Calculations on LaSeS5 [P1] with r²SCAN+rVV10 yield a STH level depth of 0.57 eV and a self-trapping energy of the hole polaron of 0.202 eV.
Calculations on SmBi3O4Cl4 [Pmm2] with r²SCAN+rVV10 yield a STH level depth of 0.82 eV and a self-trapping energy of the hole polaron of 0.245 eV.
Calculations on SrHf(BO3)2 [#148] with r²SCAN+rVV10 yield a STH level depth of 2.23 eV and a self-trapping energy of the hole polaron of 0.869 eV.
With DFT (r2SCAN), we obtain for alpha-YDS a STH level depth of 2.34 eV and a self-trapping energy of the hole polaron of 0.99 eV.
With DFT (r2SCAN), we obtain for AgSbSeO2F6 [#14] a STH level depth of 1.53 eV, a self-trapping energy of the hole polaron of 0.69 eV and a hole hopping activation energy Ea of 0.251 eV.
With DFT (r2SCAN), we obtain for SbP3O9 [#9] a STH level depth of 2.95 eV and a self-trapping energy of the hole polaron of 1.337 eV.
With DFT (r2SCAN), we obtain for thortveitite-type indium disilicate a STH level depth of 2.24 eV, a self-trapping energy of the hole polaron of 0.91 eV and an energy level above the VBM of a hole self-trapped on O of 2.24 eV.
With DFT (r2SCAN), we obtain for ordered W0.5Mo0.5O3 [#38] a STH level depth of 1.04 eV and a self-trapping energy of the hole polaron of 0.24 eV.